Computed values

Calculations on a 2D sheet of ordered Hf0.5Zr0.5S0.5SeTe0.5 with PET-OMAD-S (machine-learned potential) yield an E_mix (reference: Hf2SSe2Te and Zr2SSe2Te sheets of the same type) of 0.416 meV/atom.
With r²SCAN+rVV10, we obtain for a 2D sheet of ordered Hf0.75Zr0.25S0.5SeTe0.5 (remark: doubtful: it includes the strain energy of another functional's geometry) an E_mix (reference: Hf2SSe2Te and Zr2SSe2Te sheets of the same type) of -0.265 meV/atom.